DFT results

Crystal & Symmetry & Theory & Result \\
\hline
Ga2OSe2 & No. 8 & r²SCAN+rVV10 & D_calc 4.73 g/cm^3; ΔE vs. competing phases 118 meV atom⁻¹; cohesive energy 3.92 eV per atom \\
KBiSe2 & No. 166 & r²SCAN+rVV10 & D_calc 5.62 g/cm^3; ΔE vs. competing phases -66 meV atom⁻¹; cohesive energy 3.15 eV per atom \\
TaSeS2 & No. 11 & vdW-DF3-opt2 & D_calc 7.08 g/cm^3; ΔE vs. competing phases 38 meV atom⁻¹; total DOS at the Fermi energy 0.25 per eV per atom \\
Ac3Ge2S3 & I4/mmm & r²SCAN+rVV10 & D_calc 6.89 g/cm^3; cohesive energy 5.38 eV per atom; total DOS at the Fermi energy 0.454 per eV per atom \\
ZrIn & P4/mmm & r²SCAN & D_calc 7.80 g/cm^3; ΔE vs. competing phases -34 meV atom⁻¹; cohesive energy 4.48 eV per atom; total DOS at the Fermi energy 0.58 per eV per atom \\
Ca4NiAu & No. 26 & r²SCAN & D_calc 3.78 g/cm^3; ΔE vs. competing phases 49 meV atom⁻¹; cohesive energy 3.06 eV per atom; total DOS at the Fermi energy 0.58 per eV per atom \\
Ni3In2S2 & R-3m & r²SCAN+rVV10 & D_calc 7.06 g/cm^3; ΔE vs. competing phases -74 meV atom⁻¹; cohesive energy 4.24 eV per atom; total DOS at the Fermi energy 0.42 per eV per atom \\
CuCrSe2 & No. 160 & r²SCAN & D_calc 5.95 g/cm^3; ΔE vs. competing phases 37 meV atom⁻¹; cohesive energy 3.69 eV per atom \\
Ce5Ru3Al2 & No. 199 & r²SCAN & D_calc 7.77 g/cm^3; ΔE vs. competing phases 37 meV atom⁻¹; cohesive energy 5.08 eV per atom \\
Y2CBr2 & No. 164 & r²SCAN+rVV10 & D_calc 4.90 g/cm^3; ΔE vs. competing phases -31 meV atom⁻¹; cohesive energy 5.43 eV per atom \\
Pt2ScTe4I & No. 156 & r²SCAN+rVV10 & D_calc 7.87 g/cm^3; ΔE vs. competing phases 132 meV atom⁻¹; cohesive energy 4.17 eV per atom; total DOS at the Fermi energy 0.42 per eV per atom \\
Tl4WMoO8 & P1 & r²SCAN+rVV10 & D_calc 7.77 g/cm^3; ΔE vs. competing phases 0 meV atom⁻¹; cohesive energy 5.05 eV per atom \\
RbKWO4 & No. 12 & r²SCAN+rVV10 & D_calc 4.72 g/cm^3; cohesive energy 5.46 eV per atom \\
Sr3Al2Ge2 & Immm & r²SCAN & D_calc 3.87 g/cm^3; ΔE vs. competing phases -55 meV atom⁻¹; cohesive energy 3.51 eV per atom; total DOS at the Fermi energy 0.27 per eV per atom \\
Ti6AuSb & No. 200 & r²SCAN & D_calc 7.40 g/cm^3; ΔE vs. competing phases 1 meV atom⁻¹; cohesive energy 4.67 eV per atom; total DOS at the Fermi energy 0.73 per eV per atom \\
CaYH3F & No. 160 & r²SCAN & D_calc 3.31 g/cm^3; ΔE vs. competing phases 84 meV atom⁻¹; cohesive energy 3.89 eV per atom; total DOS at the Fermi energy 0.21 per eV per atom \\